Computed values

non-crystalline Ga-Zn oxide of metal composition Ga:Zn = 2:1, O atom (bonded to 2 Ga and 1 Zn; 2.67 Å from the defect) at an O vacancy holding one H (charge +1; as H on metal; the missing O was bonded to 2 Ga and 1 Zn; nearest metals Ga at 2.1 Å, Zn at 2.4 Å, Ga at 2.5 Å, Ga at 2.6 Å and Zn at 3.2 Å)
functional: DFT-r2SCAN
remark: not checked against measurements; a learned potential made the glass; without the cell's charged background, about 0.2 eV higher per unit of positive charge; with the core hole its sign may differ
initial-state O 1s binding-energy shift (relative to its element's mean in the defect-free film): 0.10 eV
initial-state O 1s binding-energy shift (relative to the same atom without the defect): 0.51 eV

low-density a-InGaZnO₄ (ρ = 5.53 g/cm³), O atom (of a hydroxyl; neighbours Ga at 1.95 Å (which has 4 O), Zn at 1.98 Å (4 O); H at 1.002 Å; 1.0 Å from the defect) at interstitial H (charge +1; as a hydroxyl; nearest metals Ga at 2.3 Å, Zn at 2.3 Å, Zn at 2.7 Å, Ga at 2.8 Å and In at 3.0 Å)
functional: DFT-r2SCAN
remark: not checked against measurements; a learned potential made the glass; without the cell's charged background, about 0.2 eV higher per unit of positive charge; with the core hole its sign may differ
initial-state O 1s binding-energy shift (relative to its element's mean in the defect-free film): 0.67 eV
initial-state O 1s binding-energy shift (relative to the same atom without the defect): 0.69 eV

non-crystalline Ga-Zn oxide of metal composition Ga:Zn = 5:1, O atom (bonded to 2 Ga and 1 Zn; 3.68 Å from the defect) at interstitial H (charge +1; as a hydroxyl; nearest metals Ga at 2.4 Å, Ga at 2.4 Å, Ga at 2.4 Å, Ga at 2.5 Å and Ga at 2.9 Å)
functional: DFT-r2SCAN
remark: not checked against measurements; a learned potential made the glass; without the cell's charged background, about 0.2 eV higher per unit of positive charge; with the core hole its sign may differ
initial-state O 1s binding-energy shift (relative to its element's mean in the defect-free film): -0.11 eV
initial-state O 1s binding-energy shift (relative to the same atom without the defect): 0.14 eV